Calculated properties

Within r2SCAN, Y3InN2 [P63/mmc] is found to have an energy width ΔE of the hyperbolic window of 0.58 eV and an interband ε2 averaged over 800–2500 nm of 13.

Within r2SCAN, BaAg3Sn [I4mm] is found to have an energy width ΔE of the hyperbolic window of 0.00 eV and an interband ε2 averaged over 800–2500 nm of 28.

Within r2SCAN, Ni3Rh4 [Immm] is found to have an energy width ΔE of the hyperbolic window of 0.00 eV and an interband ε2 averaged over 800–2500 nm of 73.

Rh3SnBi2 [Cmcm] was studied in r2SCAN, where its energy width ΔE of the hyperbolic window equals 0.00 eV and its interband ε2 averaged over 800–2500 nm equals 30.

Within r2SCAN, MgPd2In2 [P-3m1] is found to have an energy width ΔE of the hyperbolic window of 0.00 eV and an interband ε2 averaged over 800–2500 nm of 13.

Within r2SCAN, Ru2PdGa4 [I4/mmm] is found to have an energy width ΔE of the hyperbolic window of 0.00 eV and an interband ε2 averaged over 800–2500 nm of 26.

BaYGa2 [P4/mmm] was studied in r2SCAN, where its energy width ΔE of the hyperbolic window equals 0.00 eV and its interband ε2 averaged over 800–2500 nm equals 17.

Within r2SCAN, Ta2NbB4 [Immm] is found to have an energy width ΔE of the hyperbolic window of 0.00 eV and an interband ε2 averaged over 800–2500 nm of 33.

Sr3Au3Ga8 [C2/m] was studied in r2SCAN, where its energy width ΔE of the hyperbolic window equals 0.00 eV and its interband ε2 averaged over 800–2500 nm equals 55.

Sc2Sn5 [Pmmn] was studied in r2SCAN, where its energy width ΔE of the hyperbolic window equals 0.00 eV and its interband ε2 averaged over 800–2500 nm equals 54.

Within r2SCAN, Ni8Ge2As [C2/m] is found to have an energy width ΔE of the hyperbolic window of 0.00 eV and an interband ε2 averaged over 800–2500 nm of 39.

Y2Rh5Ga2Bi [P4/mbm] was studied in r2SCAN, where its energy width ΔE of the hyperbolic window equals 0.00 eV and its interband ε2 averaged over 800–2500 nm equals 38.